Simulation summary

formula  space group  system  functional  remark  result  experiment
Pt8ReO4(PO4)(SO4)6  P-4  -  GW (G₀W₀@HSE06)  -  calculated energy band gap 3.19 eV  -
DyV8O12  I4_1/amd  -  a study of an altermagnet's splitting in HSE06 (with r2SCAN+U's k-mesh correction)  from a coarse k-mesh  HSE06-calculated average altermagnetic (AM) splitting of opposite-spin bands 0.129 eV  -
4H-barium manganese trioxide  -  -  r2SCAN+U  -  G 83 GPa; modulus of elasticity 206 GPa  -
Cu3CoFe8O16  Pmna  -  r²SCAN  -  magnetic moment 0.14 μB/atom  -
YNbPd2Se5  P1  -  r2SCAN+rVV10  -  formation energy from the elements -1.01 eV/atom  -
CaMgO2  Cmc21  -  r²SCAN  -  volumetric mass density 3.14 g cm⁻³; formation energy with respect to competing phases 82 meV atom⁻¹; cohesive energy E_c 5.38 eV/atom  -
zinc hexathiohypodiphosphate  C2/m  -  HSE  -  calculated E_g (direct) 3.57 eV  -
AlVO4-type AlPO4  P-1  -  r²SCAN  -  formation energy from the elements -2.82 eV/atom  AlPO4 (phase not stated): formation enthalpy = -1733.8 kJ/mol (single crystal, 298 K)
CaCu3MnTc3O12  R-3  -  r2SCAN+U  -  G 97 GPa; modulus of elasticity 252 GPa  -
LuTcN3  Pnma  (010) surface  r²SCAN  perhaps lowered by a distortion  surface energy σ 1.13 J/m^2  -
Au2SbI  I41/amd  -  r2SCAN+rVV10  -  formation energy from the elements -0.02 eV/atom  -
BaV2F12  Fd-3  -  HSE  -  volume per atom 36.4 Å³/atom  -